{"formula": "MgHfIr2(210) surface", "sg": "Fm-3m, No. 225", "xc": "r2SCAN", "surface energy [J/m²]": 2.6}
{"formula": "antifluorite Mg2Ge", "sg": "Fm-3m, No. 225", "xc": "TASK", "calculated excess of the least direct gap over the band gap in TASK [eV]": 1.87}